DFT results

compound, space group, method, formation energy [eV/atom], experiment
infinite-layer CaCuO₂, -, r²SCAN, -2.00, -
trigonal B₂O₃, P3₁21, r²SCAN, -2.47, "B2O3 (hexagonal, P3121): formation enthalpy = -1272.8 kJ/mol (298 K)"
tetragonal BaSrCu₄As₄, P4mm, r²SCAN, -0.60, -
orthorhombic BaAlBS₄, I222, r²SCAN, -1.39, -
hcp Ga, P6₃/mmc, r²SCAN, 0.16, -
orthorhombic Sn₄Sb₃, Cmmm, r²SCAN+rVV10, 0.03, -
hexagonal PdPt, P6₃/mmc, r²SCAN, -0.03, -
monoclinic RbGeBr₃, Cc, r²SCAN+rVV10, -1.18, -
orthorhombic LiCuPtO₂, Cmcm, r²SCAN, -1.02, -
LiCd2AsI2, I-4m2, r²SCAN+rVV10, -0.68, -
IrSnAs, Pmn21, r²SCAN, -0.34, -
trigonal In₃Se₃Cl, P3m1, HSE06+D3, -0.68, -
cubic Rb₂SCl₆, Fm-3m, r²SCAN+rVV10, -1.28, -
SrNb2O6, Pmc21, r²SCAN, -3.09, -
NaSbTe2, Fd-3m, r²SCAN, -0.53, -
SrReN3, R3c, r²SCAN, -0.61, -